Calculated properties

hexagonal MoCr2AlC2 in P6_3/mmc was studied in PET-OMat-S (machine-learned potential), where its G_VRH equals 98.77 GPa, its aggregate Young's modulus Y (VRH) equals 249.9 GPa, its C11 equals 326.9 GPa, its C12 equals 94.17 GPa, its C13 equals 120.1 GPa and its C33 equals 275.5 GPa.
Within r²SCAN, CdHgSe2 in P-4m2 is found to have a volume of 29.3 Å³/atom.
Ta2Mo9 in C2/m was studied in r²SCAN, where its formation energy from the elements equals -0.10 eV/atom.
Within HSE, monoclinic Cd4HfGeO8 in C2/m is found to have a calculated energy band gap of 2.19 eV.
cubic nickel(III) fluoride in Pm-3m was studied in MACE-MPA-0 (machine-learned potential), where its volume equals 14.6 Å³/atom.
cubic NiHgC6N6 in Fm-3m was studied in GGA-PBEsol, where its mass density equals 2.223 g cm⁻³, its average nearest-neighbour interatomic distance equals 1.299 Å, its lattice parameter a equals 10.75 Å and its mean bond length between the Hg site and its 6 nearest neighbours equals 2.353 Å.
Within LDA, tetragonal zinc dioxide in P4_2/mnm (remark: doubtful: it includes the strain energy of another functional's geometry) is found to have a total energy with respect to the Pa-3 structure of 513.3 meV per atom.
Within HSE, orthorhombic Mn2IrO4 in Imma (Imma ordering, 62% unlike pairs) (remark: not the ground state) is found to have an average DOS within approximately ±0.4 eV of the Fermi level of 0.163 states/eV per atom, a spin polarization around the Fermi energy of 45.88 % and a largest atomic spin magnetic moment of 4.368 μ_B.
Within PBEsol+DMFT, Ni3Sb in P63/mmc (at 10 GPa) is found to have a maximum long-time d-shell magnetic moment in the paramagnetic phase of 0.080 μ_B, a largest instantaneous d-electron local moment of 0.965 μ_B and a quasiparticle mass renormalization of 1.431.
Within MACE-MPA-0 (machine-learned potential), orthorhombic Pt5Al6 in Immm is found to have a bulk elastic modulus of 166 GPa.
La2CoAg in R-3m was studied in PET-OMat-S (machine-learned potential) (remark: without LO-TO splitting), where its highest-frequency Γ mode without LO–TO splitting equals 141 cm^-1.
Within r²SCAN, rhombohedral Sc3IrO6 in R-3 is found to have a lattice parameter a of 8.880 Å, a lattice parameter c of 10.40 Å, a mass density of 5.934 g cm⁻³, an average nearest-neighbour interatomic distance of 2.068 Å, a minimum first-shell distance around Ir of 2.059 Å and a longest Ir–X distance (X = first-shell neighbor) of 2.093 Å.